Simulation summary

When Ta3Hg in Pm-3n is calculated with vdW-DF-cx, the volume is 18.0 Å³ per atom.